[r²SCAN] monoclinic tridymite (SiO2) [Cc, No. 9], F at an interstitial site (F_i) (remark: with the framework broken): interstitial fluorine binding energy = -0.02 eV
[r²SCAN] orthorhombic Sr3Mg4Si4 [Immm, No. 71], F at an interstitial site (F_i): interstitial fluorine binding energy = 4.68 eV, relaxation volume of one F interstitial = 11.5 Å3, change in total magnetic moment of the cell on adding one F atom = 0.00 Bohr magnetons